First-principles data

Task: estimate the r2SCAN result for pyrite-type NiAs2 [Pa-3].
Answer: VRH Poisson's ratio 0.253, polycrystalline P-wave velocity 5.573 km/s, isotropic aggregate VS 3.204 km/s and elastic Debye temperature θD 421.7 K

Q: What does PBE give for an I substitutional on Se (ISe) (next to 3 Hf) in ordered Hf0.5Zr0.5SeTe [P3m1] (1 in 8) (remark: doubtful)?
A: The electronic density of states near the Fermi level (within about 0.4 eV) is 0.244 states/eV per atom.

Task: estimate the PBEsol result for IrCoSi4 [P4/mmm].
Answer: theoretical VBM–CBM gap 0.00 eV

Task: estimate the LDA result for the (100) surface of HfTi5N6 [C2/m] (13.5 Å film).
Answer: work function Φ 3.56 eV

Q: What does PBEsol give for neutral antisite Si on the Mg sublattice (SiMg) in BaMg2Zn2Si3 [P-4m2] (32-atom cell)?
A: The average outward displacement of the defect's nearest neighbors is -0.071 Å and the largest displacement of a host atom is 0.434 Å.

Q: What does PBEsol give for a S substitutional on N (SN) in TaNbN [P4/nmm] (1 in 8)?
A: The electronic density of states near the Fermi level (within about 0.4 eV) is 0.549 states/eV per atom.

Task: estimate the PBEsol result for a (010)-oriented Ti5VC6 surface [C2/m] (9.0 Å film).
Answer: electronic density of states near the Fermi level (within about 0.2 eV) 0.429 states/eV per atom

Q: What does PBE+D3(BJ) give for a sheet of TaIrTe4 [Pmn21] (1 layer)?
A: The formation enthalpy is -0.19 eV per atom.

Q: What does r2SCAN give for a neutral vacant Sb site (VSb) (next to 3 B and 1 Ga) in GaBSb2 [R3m] (28-atom cell)?
A: The average outward displacement of the defect's nearest neighbors is -0.826 Å and the largest displacement of a host atom is 2.909 Å.

Task: estimate the PBEsol result for a (010)-oriented TiWAsP surface [Imm2] (8.3 Å film).
Answer: work function Φ 4.57 eV

Task: estimate the PBE result for a (111)-oriented diamond-cubic Ge surface [Fd-3m] (6.7 Å film, hydrogen-capped).
Answer: conduction band minimum below the vacuum level 4.08 eV

Task: estimate the PBEsol result for a neutral N interstitial (N_i) in GaBNSb [P3m1] (36-atom cell).
Answer: electronic density of states near the Fermi level (within about 0.4 eV) 0.154 states/eV per atom